Simulation summary

Formula  Space group  Case  Functional  Remark  Result
free-standing (100) slab of antipolar orthorhombic (Pbca) HfO2 with 6 cation layers  -  HCl adsorbed on both surfaces at 2 per 26 Å² each, indexed to lattice parameters 10.0, 5.2 and 5.0 Å  HSE06 on r2SCAN+rVV10 geometries  not checked against measurements; sensitive to the arrangement of H; the k-mesh can miss a band edge  two-surface average ionization energy (IE) 8.61 eV; electron affinity averaged over both surfaces 3.49 eV; calculated energy band gap (counting any surface states) 5.1 eV
Zr2Si  I4/mcm  0.2 atomic percent excess silicon  RPBE + dilute-defect thermodynamics  the same calculation in r2SCAN missed its lab check on diffusion in compounds; a lower path may exist  total effective activation energy (vacancy formation plus migration) for diffusion perpendicular to the c axis by Si vacancies at 300 °C 9.11 eV; Ea = E_f + Em for diffusion in the ab plane mediated by Si antisite-vacancy pairs at 300 °C, effective value 4.14 eV; Ea = E_f + Em for diffusion in the ab plane mediated by Zr antisite-vacancy pairs at 300 °C, effective value 13.78 eV; in-plane (⟂ c) effective diffusion activation energy at 300 °C, divacancy mechanism, including formation and migration terms 7.51 eV; effective activation energy for Si interstitial-mediated diffusion in the basal plane at 300 °C (formation + migration) 3.54 eV; effective activation energy for Zr interstitial-mediated diffusion in the basal plane at 300 °C (formation + migration) 7.05 eV
gas-phase DI process e⁻ + TeBr(NH2) → 2e⁻ + TeBr⁺ + NH2  -  -  PBE0-D3(BJ)//ωB97X-D3(BJ)  not checked against measurements  0 K thermochemical threshold energy 10.91 eV
wurtzite ZnO  P6_3mc  nearest-neighbor Al_Zn–V_Zn pair, charge +1, spin 1, about Cs symmetry, nucleus: Zn with 4 O at 1.94 to 2.00 Å, 2.0 Å from the atom with the most spin, mean of 2 alike, the higher in isotropic coupling's size of 2 such  DFT-HSE06  -  zinc-67 nuclear quadrupole coupling constant (NQCC) 17.1 MHz; EFG asymmetry parameter η 0.26; Voronoi spin population of the atom 0.006 electrons; s-projected spin magnetization within the atom's PAW sphere -0.005 electrons; integrated p spin density inside the atomic PAW sphere -0.006 electrons; integrated d spin density inside the atomic PAW sphere 0.017 electrons